Sc2InGaN4 (Cmmm, no. 65), +3.6% biaxial strain in the (100) plane, other dimensions held
functional: SCAN
calculated minimum vertical band gap: 0.261 eV

Ga8P7As (P3m1, no. 156)
functional: optB86b-vdW
calculated minimum vertical band gap: 1.030 eV

Ba4PoTe3 (Pm-3m, no. 221)
functional: HSE12
calculated minimum vertical band gap: 2.481 eV

Ge, at 3 GPa
functional: r2SCAN+D3(BJ)
calculated minimum vertical band gap: 0.847 eV